First-principles data

According to MACE-MPA-0 (machine-learned potential), a Mo-for-Cu substitution in Cu2HgSnTe4 (I-42m) (site fraction 1/8) has a substitution energy of 2.05 eV.